First-principles data

| crystal | space group | functional | Reuss lower bound on the bulk modulus at T = 300 K from GGA-PBEsol [GPa] | experiment |
|---|---|---|---|---|
| cubic Sm3Er3Tl2 | #229 | PBEsol, Reuss's bound at 300 K | 50.5 | - |
| NaCl-type LaAs | - | PBEsol, Reuss's bound at 300 K | 69 | bulk modulus = 92 GPa |
| LaTc2P2 | I4/mmm | PBEsol, Reuss's bound at 300 K | 109 | - |
| LaBC5 | Amm2 | PBEsol, Reuss's bound at 300 K | 136 | - |
| cubic Li2RhSb | #216 | PBEsol, Reuss's bound at 300 K | 85.8 | - |
| cubic NbMo3 | #225 | PBEsol, Reuss's bound at 300 K | 251 | - |
| tetragonal YRu2P2 | #139 | PBEsol, Reuss's bound at 300 K | 170.6 | - |
| orthorhombic BaIrIn4 | #51 | PBEsol, Reuss's bound at 300 K | 53.6 | - |
| hexagonal ThB2 | #191 | PBEsol, Reuss's bound at 300 K | 158 | - |
| cubic Li2NiPb | #216 | PBEsol, Reuss's bound at 300 K | 57.3 | - |
| MgIr2 | P63/mmc | PBEsol, Reuss's bound at 300 K | 210.1 | - |
| hexagonal AcC6 | #191 | PBEsol, Reuss's bound at 300 K | 139.8 | - |
| PrOs2B2 | Fddd | PBEsol, Reuss's bound at 300 K | 200 | - |
| cubic NiGa | #198 | PBEsol, Reuss's bound at 300 K | 156.7 | - |
| cubic ZrPtSi | #216 | PBEsol, Reuss's bound at 300 K | 164 | - |
| orthorhombic Zr3AlN | #63 | PBEsol, Reuss's bound at 300 K | 138.8 | - |